compound & system & theory & r‡(C–C), breaking bond [Å] & ν‡ (magnitude of the imaginary frequency, fixed slab) [1/cm] & Bader charge on the adsorbate in the transition state (net) [e] & zero-point energy contribution to the forward activation barrier [eV] \\
\hline
formation of CH$_{2}$CC* and CH* from CH$_{2}$C(C)CH* on ruthenium (0001) precovered with CN at an areal density of 3.9 × 10¹⁴ cm⁻² & in-plane cell area 1.02 nm² & rev-vdW-DF2 & 1.87 & 416 & -0.76 & -0.07 \\
CCHCHCHCCHCHC(ads) → CCHCHCHC(ads) + CHCHC(ads) on Rh(111) & - & rev-vdW-DF2 & 2.01 & 490 & -0.94 & -0.08 \\
CCHCHCCCH$_{2}$CH$_{2}$CO(ads) → CH$_{2}$CH$_{2}$CCCHCHC(ads) + CO(ads) on Ir(211) & - & rev-vdW-DF2 & 1.89 & 342 & -0.64 & -0.06 \\